DFT results

TaW3Se4Te4 in Pmm2
functional: r²SCAN
N(E) within ~0.4 eV of EF: 0.244 states/eV per atom

yttrium monosilicide in P21/m
functional: HSE06
N(E) within ~0.4 eV of EF: 0.417 states/eV per atom

VS in Pnma
functional: PBEsol
N(E) within ~0.4 eV of EF: 0.855 states/eV per atom

Ni9InSb2 in P-3m1
functional: r²SCAN
N(E) within ~0.4 eV of EF: 0.658 states/eV per atom
highest zone-center phonon frequency of the computed cell: 265.1 1/cm
energy relative to the composition-weighted average of Ni3In and Ni3Sb in their Pm-3m forms: -27.49 meV atom⁻¹